Simulation summary

Calculations on STeW (space group P1) with MACE-MPA-0+D3(BJ) (machine-learned potential) yield an E − E(R3m order, 40% unlike pairs) of 11.40 meV per atom.